Q: What does PBEsol give for Zr₃RuFe₂ intermetallic (P4/mmm)?
A: The C13 is 111.1 GPa, the C33 is 318.2 GPa, the C44 is 50.22 GPa, the maximum spin magnetic moment on a single atom is 0.279 μ_B, the Hill-averaged Poisson ratio is 0.333 and the longitudinal sound velocity vl (polycrystalline) is 5.624 km s⁻¹.

Task: estimate the PBEsol result for ZnCaAsH (R3̄m).
Answer: C13 25.79 GPa, C33 102.1 GPa, C44 42.24 GPa, Hill-averaged Poisson ratio 0.203, longitudinal sound velocity vl (polycrystalline) 5.198 km s⁻¹ and vt (polycrystal) 3.174 km s⁻¹

Q: What does PBEsol give for YPt₂Al intermetallic (R3̄m)?
A: The C13 is 85.04 GPa, the C33 is 123.1 GPa, the C44 is 41.27 GPa, the Hill-averaged Poisson ratio is 0.335, the longitudinal sound velocity vl (polycrystalline) is 3.943 km s⁻¹ and the vt (polycrystal) is 1.964 km s⁻¹.

Q: What does PBEsol give for Ag₂MgSiTe₄ (I4̄2m)?
A: The C13 is 40.28 GPa, the C33 is 56.03 GPa, the C44 is 19.61 GPa, the Hill-averaged Poisson ratio is 0.363, the longitudinal sound velocity vl (polycrystalline) is 3.506 km s⁻¹ and the vt (polycrystal) is 1.626 km s⁻¹.

Task: estimate the PBEsol result for Mn2PdNi9 (P4/mmm).
Answer: C13 161.4 GPa, C33 281.3 GPa, C44 137.5 GPa, maximum spin magnetic moment on a single atom 3.090 μ_B and Hill-averaged Poisson ratio 0.291

Q: What does PBEsol give for titanium chromium aluminum nitride (Ti₄CrAlN₂) (P6̄m2)?
A: The C13 is 70.92 GPa, the C33 is 308.0 GPa, the C44 is 68.41 GPa, the maximum spin magnetic moment on a single atom is 2.166 μ_B, the Hill-averaged Poisson ratio is 0.255 and the longitudinal sound velocity vl (polycrystalline) is 7.510 km s⁻¹.

Q: What does PBEsol give for hafnium iron arsenide (Hf₆FeAs₂) (P6̄2m) (remark: doubtful)?
A: The C13 is 95.25 GPa and the C33 is 235.0 GPa.

Task: estimate the PBEsol result for Ta₂Nb intermetallic (I4/mmm).
Answer: C13 158.1 GPa, C33 287.7 GPa, C44 59.39 GPa, Hill-averaged Poisson ratio 0.359, longitudinal sound velocity vl (polycrystalline) 4.444 km s⁻¹ and vt (polycrystal) 2.084 km s⁻¹

Q: What does r2SCAN give for Fe3Co2Pt7Ni2 (P4/mmm)?
A: The C13 is 172.0 GPa, the C33 is 310.8 GPa, the C44 is 115.2 GPa, the maximum spin magnetic moment on a single atom is 3.279 μ_B and the Hill-averaged Poisson ratio is 0.313.

Q: What does PBEsol give for Ir₃Co₂ intermetallic (R3̄m)?
A: The C13 is 150.0 GPa, the C33 is 590.8 GPa, the C44 is 165.8 GPa, the maximum spin magnetic moment on a single atom is 1.422 μ_B, the Hill-averaged Poisson ratio is 0.244 and the longitudinal sound velocity vl (polycrystalline) is 5.646 km s⁻¹.

Q: What does PBEsol give for cobalt germanide (Co₅Ge₃) (P6₃/mcm)?
A: The C13 is 76.18 GPa, the C33 is 305.7 GPa, the C44 is 28.82 GPa, the maximum spin magnetic moment on a single atom is 0.703 μ_B, the Hill-averaged Poisson ratio is 0.357 and the longitudinal sound velocity vl (polycrystalline) is 5.009 km s⁻¹.

Task: estimate the rVV10 result for Pb₂GeBr₆ (P3̄1m).
Answer: C13 12.84 GPa, C33 22.91 GPa, C44 7.21 GPa and Hill-averaged Poisson ratio 0.315

Task: estimate the PBEsol result for VNi₂Zn intermetallic (P4/mmm).
Answer: C13 161.8 GPa, C33 270.4 GPa, C44 130.1 GPa, Hill-averaged Poisson ratio 0.308, longitudinal sound velocity vl (polycrystalline) 6.075 km s⁻¹ and vt (polycrystal) 3.197 km s⁻¹

Q: What does PBEsol give for Ti₂WNi intermetallic (P4/mmm)?
A: The C13 is 127.5 GPa, the C33 is 279.7 GPa, the C44 is 64.18 GPa, the Hill-averaged Poisson ratio is 0.348, the longitudinal sound velocity vl (polycrystalline) is 5.238 km s⁻¹ and the vt (polycrystal) is 2.529 km s⁻¹.

Task: estimate the PBEsol result for aluminum molybdenum oxide (Al₂MoO₆) (P4₂/mnm).
Answer: C13 135.7 GPa, C33 486.9 GPa, C44 133.8 GPa, Hill-averaged Poisson ratio 0.263, longitudinal sound velocity vl (polycrystalline) 9.111 km s⁻¹ and vt (polycrystal) 5.164 km s⁻¹

Q: What does rVV10 give for VMn3Te8 (R-3m)?
A: The C13 is 20.30 GPa, the C33 is 45.97 GPa, the C44 is 6.84 GPa, the maximum spin magnetic moment on a single atom is 3.226 μ_B and the Hill-averaged Poisson ratio is 0.323.

Task: estimate the PBEsol result for strontium tin sulfide (SrSnS₃) (R3̄).
Answer: C13 34.89 GPa, C33 69.08 GPa, C44 19.33 GPa, Hill-averaged Poisson ratio 0.352, longitudinal sound velocity vl (polycrystalline) 4.473 km s⁻¹ and vt (polycrystal) 2.139 km s⁻¹

Task: estimate the r²SCAN+rVV10 result for SnB₂O₃F₂ (P31m).
Answer: C13 23.08 GPa, C33 72.17 GPa, C44 38.40 GPa and Hill-averaged Poisson ratio 0.192

Q: What does PBEsol give for Ti₂Au intermetallic (I4/mmm)?
A: The C13 is 141.0 GPa, the C33 is 176.7 GPa, the C44 is 98.51 GPa, the Hill-averaged Poisson ratio is 0.337, the longitudinal sound velocity vl (polycrystalline) is 4.774 km s⁻¹ and the vt (polycrystal) is 2.365 km s⁻¹.

Task: estimate the PBEsol result for Zr₂TiGa₂ intermetallic (P4/mbm).
Answer: C13 90.58 GPa, C33 173.6 GPa, C44 106.7 GPa, maximum spin magnetic moment on a single atom 0.591 μ_B, Hill-averaged Poisson ratio 0.239 and longitudinal sound velocity vl (polycrystalline) 5.834 km s⁻¹

Q: What does PBEsol give for magnesium cadmium zinc telluride (MgCd₃ZnTe₅) (R3m)?
A: The C13 is 28.11 GPa, the C33 is 70.92 GPa, the C44 is 12.24 GPa, the Hill-averaged Poisson ratio is 0.344, the longitudinal sound velocity vl (polycrystalline) is 3.360 km s⁻¹ and the vt (polycrystal) is 1.639 km s⁻¹.

Q: What does PBEsol give for chromium indium chloride (Cr₂InCl₆) (P3̄1m)?
A: The C13 is 15.65 GPa, the C33 is 23.61 GPa, the C44 is 8.68 GPa, the maximum spin magnetic moment on a single atom is 3.150 μ_B, the Hill-averaged Poisson ratio is 0.365 and the longitudinal sound velocity vl (polycrystalline) is 3.187 km s⁻¹.

Task: estimate the PBEsol result for Zn₃HgS₃Se (P3m1).
Answer: C13 45.23 GPa, C33 132.6 GPa, C44 22.30 GPa and Hill-averaged Poisson ratio 0.330

Q: What does PBEsol give for magnesium gold gallium selenide (Mg₂AuGaSe₄) (I4̄2m)?
A: The C13 is 48.63 GPa, the C33 is 67.43 GPa, the C44 is 19.69 GPa, the Hill-averaged Poisson ratio is 0.372, the longitudinal sound velocity vl (polycrystalline) is 3.866 km s⁻¹ and the vt (polycrystal) is 1.746 km s⁻¹.

Q: What does PBEsol give for Cr₅Ge₃C (P6₃/mcm)?
A: The C13 is 125.2 GPa, the C33 is 314.9 GPa, the C44 is 111.3 GPa, the maximum spin magnetic moment on a single atom is 0.699 μ_B and the Hill-averaged Poisson ratio is 0.271.

Task: estimate the PBEsol result for indium gallium aluminum oxide (InGa₂AlO₆) (R3̄).
Answer: C13 79.92 GPa, C33 264.6 GPa, C44 66.20 GPa, Hill-averaged Poisson ratio 0.278, longitudinal sound velocity vl (polycrystalline) 7.106 km s⁻¹ and vt (polycrystal) 3.941 km s⁻¹

Q: What does PBEsol give for Ca3Ga2O6 (I4/mmm)?
A: The C13 is 67.18 GPa, the C33 is 235.2 GPa, the C44 is 55.25 GPa and the Hill-averaged Poisson ratio is 0.351.

Q: What does r2SCAN give for Al₂BPAs₂ (P3m1)?
A: The C13 is 46.19 GPa, the C33 is 219.6 GPa, the C44 is 47.28 GPa, the Hill-averaged Poisson ratio is 0.257, the empirically predicted hardness HV is 7.729 GPa and the longitudinal sound velocity vl (polycrystalline) is 6.634 km s⁻¹.

Task: estimate the PBEsol result for sodium silver chloride (NaAg₂Cl₃) (I4/mmm).
Answer: C13 33.88 GPa, C33 72.15 GPa, C44 8.65 GPa, Hill-averaged Poisson ratio 0.383, longitudinal sound velocity vl (polycrystalline) 3.602 km s⁻¹ and vt (polycrystal) 1.568 km s⁻¹

Task: estimate the PBEsol result for VPd₂Au intermetallic (R3m).
Answer: C13 129.2 GPa, C33 303.9 GPa, C44 41.46 GPa, Hill-averaged Poisson ratio 0.374, longitudinal sound velocity vl (polycrystalline) 4.532 km s⁻¹ and vt (polycrystal) 2.031 km s⁻¹

Task: estimate the PBEsol result for HfAuIn (P-6m2).
Answer: C13 76.56 GPa, C33 197.2 GPa, C44 51.38 GPa, Hill-averaged Poisson ratio 0.315, longitudinal sound velocity vl (polycrystalline) 3.856 km s⁻¹ and vt (polycrystal) 2.003 km s⁻¹

Task: estimate the PBEsol result for TaRuRhGa intermetallic (I4̄m2).
Answer: C13 203.0 GPa, C33 365.3 GPa, C44 111.6 GPa, Hill-averaged Poisson ratio 0.324, longitudinal sound velocity vl (polycrystalline) 5.450 km s⁻¹ and vt (polycrystal) 2.784 km s⁻¹